According to transition-state theory with Eckart tunneling on r2SCAN-D4//ωB97X-D3(BJ), the homogeneous gas-phase protolytic reaction between W(CH₃)₄(NH₂)₂ and NH₃ producing W(CH₃)₃(NH₂)₃ and CH₄ (remark: the same calculation in ωB97M-V missed its lab check on rates) has a log10 of the rate constant in cm³ molecule⁻¹ s⁻¹ (100 °C, high-pressure limit) of -21.4, a log10 of the rate constant in cm³ molecule⁻¹ s⁻¹ (200 °C, high-pressure limit) of -20.0, a log10 of the rate constant in cm³ molecule⁻¹ s⁻¹ (300 °C, high-pressure limit) of -19.0 and a log10 of the rate constant in cm³ molecule⁻¹ s⁻¹ (400 °C, high-pressure limit) of -18.2.
According to transition-state theory with Eckart tunneling on PW6B95-D3(BJ)//ωB97X-D3(BJ), the gas-phase protolysis Mo((CH3)3CN)2(N(CH3)2)2 + CH3CH(CH3)OH → Mo(CH3CH(CH3)O)((CH3)3CN)2(N(CH3)2) + HN(CH3)2 (remark: the same calculation in ωB97M-V missed its lab check on rates) has a log10 of the rate constant in cm³ molecule⁻¹ s⁻¹ (100 °C, high-pressure limit) of -18.9, a log10 of the rate constant in cm³ molecule⁻¹ s⁻¹ (200 °C, high-pressure limit) of -18.6, a log10 of the rate constant in cm³ molecule⁻¹ s⁻¹ (300 °C, high-pressure limit) of -18.4 and a log10 of the rate constant in cm³ molecule⁻¹ s⁻¹ (400 °C, high-pressure limit) of -18.2.
According to transition-state theory with Eckart tunneling on PW6B95-D3(BJ)//ωB97X-D3(BJ), the homogeneous gas-phase protolytic reaction between Pt(NH₂)₂F₄ and NH₃ producing Pt(NH₂)₃F₃ and HF (remark: the same calculation in ωB97M-V missed its lab check on rates; spin-contaminated; a species has a lower, rearranged form; part of the path wasn't followed, so the barrier may be higher) has a log10 of the rate constant in cm³ molecule⁻¹ s⁻¹ (100 °C, high-pressure limit) of -24.1, a log10 of the rate constant in cm³ molecule⁻¹ s⁻¹ (200 °C, high-pressure limit) of -22.1, a log10 of the rate constant in cm³ molecule⁻¹ s⁻¹ (300 °C, high-pressure limit) of -20.8 and a log10 of the rate constant in cm³ molecule⁻¹ s⁻¹ (400 °C, high-pressure limit) of -19.9.
According to transition-state theory with Eckart tunneling on ωB97M-V//ωB97X-D3(BJ), the gas-phase silylation WOF4 + Si2Cl6 → WO(SiCl3)F3 + SiCl3F (remark: not checked against measurements) has a log10 of the rate constant in cm³ molecule⁻¹ s⁻¹ (100 °C, high-pressure limit) of -38.5, a log10 of the rate constant in cm³ molecule⁻¹ s⁻¹ (200 °C, high-pressure limit) of -33.7, a log10 of the rate constant in cm³ molecule⁻¹ s⁻¹ (300 °C, high-pressure limit) of -30.5 and a log10 of the rate constant in cm³ molecule⁻¹ s⁻¹ (400 °C, high-pressure limit) of -28.2.
At the transition-state theory with Eckart tunneling on CCSD(T)//ωB97X-D3(BJ) level, the homogeneous gas-phase protolytic reaction between ReCl₅ and N₂H₄ producing Re(NH₂NH)Cl₄ and HCl (remark: the same calculation in ωB97M-V missed its lab check on rates; overstated, as the saddle lies below the reactants; strong spin-orbit coupling is left out; its basis overbinds saddles with such heavy atoms, so the barrier is probably too low) shows a log10 of the rate constant in cm³ molecule⁻¹ s⁻¹ (100 °C, high-pressure limit) of -9.4, a log10 of the rate constant in cm³ molecule⁻¹ s⁻¹ (200 °C, high-pressure limit) of -9.5, a log10 of the rate constant in cm³ molecule⁻¹ s⁻¹ (300 °C, high-pressure limit) of -9.9 and a log10 of the rate constant in cm³ molecule⁻¹ s⁻¹ (400 °C, high-pressure limit) of -10.5.
According to transition-state theory with Eckart tunneling on r2SCAN-D4//ωB97X-D3(BJ), the gas-phase oxidative-addition pathway from CuCl + HBr to CuHBrCl (remark: the same calculation in ωB97M-V missed its lab check on rates; needs a change of spin, so may be far slower; may be far slower at low pressure; a path in another spin may be far faster) has a log10 of the rate constant in cm³ molecule⁻¹ s⁻¹ (100 °C, triplet path, high-pressure limit) of -34.4, a log10 of the rate constant in cm³ molecule⁻¹ s⁻¹ (200 °C, triplet path, high-pressure limit) of -29.4, a log10 of the rate constant in cm³ molecule⁻¹ s⁻¹ (300 °C, triplet path, high-pressure limit) of -26.2 and a log10 of the rate constant in cm³ molecule⁻¹ s⁻¹ (400 °C, triplet path, high-pressure limit) of -23.9.
According to transition-state theory with Eckart tunneling on PW6B95-D3(BJ)//ωB97X-D3(BJ), the abstraction reaction IrH(PF₃)₄ + Cl → Ir(PF₃)₄ + HCl in the gas phase (remark: not checked against measurements; in ωB97M-V at 300 °C it's limited by collisions, so only an upper bound; overstated, as the saddle lies below the reactants; strong spin-orbit coupling is left out) has a log10 of the rate constant in cm³ molecule⁻¹ s⁻¹ (100 °C, high-pressure limit) of -9.4, a log10 of the rate constant in cm³ molecule⁻¹ s⁻¹ (200 °C, high-pressure limit) of -9.4, a log10 of the rate constant in cm³ molecule⁻¹ s⁻¹ (300 °C, high-pressure limit) of -9.3 and a log10 of the rate constant in cm³ molecule⁻¹ s⁻¹ (400 °C, high-pressure limit) of -9.3.
According to transition-state theory with Eckart tunneling on PBE0-D3(BJ)//ωB97X-D3(BJ), the gas-phase silylation Rh(EtCp)(cod) + SiH4 → Rh(SiH3)(cod) + EtCpH (EtCpH: 1-ethylcyclopentadiene, cod: 1,5-cyclooctadiene) (remark: not checked against measurements; part of the path wasn't followed, so the barrier may be higher; a lower saddle may exist) has a log10 of the rate constant in cm³ molecule⁻¹ s⁻¹ (100 °C, high-pressure limit) of -31.2, a log10 of the rate constant in cm³ molecule⁻¹ s⁻¹ (200 °C, high-pressure limit) of -27.3, a log10 of the rate constant in cm³ molecule⁻¹ s⁻¹ (300 °C, high-pressure limit) of -24.8 and a log10 of the rate constant in cm³ molecule⁻¹ s⁻¹ (400 °C, high-pressure limit) of -22.9.
According to transition-state theory with Eckart tunneling on PBE0-D3(BJ)//ωB97X-D3(BJ), the gas-phase protolysis Rh(EtCp)(chd) + CH3OH → Rh(CH3O)(chd) + EtCpH (EtCpH: 1-ethylcyclopentadiene, chd: 1,3-cyclohexadiene) (remark: the same calculation in ωB97M-V missed its lab check on rates) has a log10 of the rate constant in cm³ molecule⁻¹ s⁻¹ (100 °C, high-pressure limit) of -32.6, a log10 of the rate constant in cm³ molecule⁻¹ s⁻¹ (200 °C, high-pressure limit) of -28.7, a log10 of the rate constant in cm³ molecule⁻¹ s⁻¹ (300 °C, high-pressure limit) of -26.2 and a log10 of the rate constant in cm³ molecule⁻¹ s⁻¹ (400 °C, high-pressure limit) of -24.4.
At the transition-state theory with Eckart tunneling on PBE0-D3(BJ)//ωB97X-D3(BJ) level, the abstraction reaction VCl₄ + H → VCl₃ + HCl in the gas phase (remark: not checked against measurements) shows a log10 of the rate constant in cm³ molecule⁻¹ s⁻¹ (100 °C, high-pressure limit) of -10.2, a log10 of the rate constant in cm³ molecule⁻¹ s⁻¹ (200 °C, high-pressure limit) of -10.0, a log10 of the rate constant in cm³ molecule⁻¹ s⁻¹ (300 °C, high-pressure limit) of -9.9 and a log10 of the rate constant in cm³ molecule⁻¹ s⁻¹ (400 °C, high-pressure limit) of -9.8.
According to transition-state theory with Eckart tunneling on CCSD(T)//ωB97X-D3(BJ), the abstraction reaction SiH₃N(CH₃)₂ + O → SiH₃N(CH₂)(CH₃) + OH in the gas phase (remark: this method's rates of abstraction were about tenfold off measurements) has a log10 of the rate constant in cm³ molecule⁻¹ s⁻¹ (100 °C, high-pressure limit) of -13.7, a log10 of the rate constant in cm³ molecule⁻¹ s⁻¹ (200 °C, high-pressure limit) of -13.3, a log10 of the rate constant in cm³ molecule⁻¹ s⁻¹ (300 °C, high-pressure limit) of -13.0 and a log10 of the rate constant in cm³ molecule⁻¹ s⁻¹ (400 °C, high-pressure limit) of -12.8.
At the transition-state theory with Eckart tunneling on PW6B95-D3(BJ)//ωB97X-D3(BJ) level, the gas-phase reaction of the precursor Ru(cod)(CO)₂ with the co-reactant SiH₂Cl₂, giving RuH(SiHCl₂)(cod)(CO)₂ by oxidative addition (cod: 1,5-cyclooctadiene) (remark: the same calculation in ωB97M-V missed its lab check on rates; overstated, as the saddle lies below the reactants; may be far slower at low pressure) shows a log10 of the rate constant in cm³ molecule⁻¹ s⁻¹ (100 °C, high-pressure limit) of -12.2, a log10 of the rate constant in cm³ molecule⁻¹ s⁻¹ (200 °C, high-pressure limit) of -12.9, a log10 of the rate constant in cm³ molecule⁻¹ s⁻¹ (300 °C, high-pressure limit) of -13.3 and a log10 of the rate constant in cm³ molecule⁻¹ s⁻¹ (400 °C, high-pressure limit) of -13.6.